According to r2SCAN, Ca substituting for Al at the (10-14) twin boundary in corundum Al2O3 (substituting for Al 2.9 Å from the boundary plane, charge -1, one solute atom per 0.67 nm²) (remark: not checked against measurements; no finite-size charge correction; the two grains differ in potential) has a solute binding energy relative to a substitutional site in bulk Al$_{2}$O$_{3}$, negative if bound of -1.15 eV.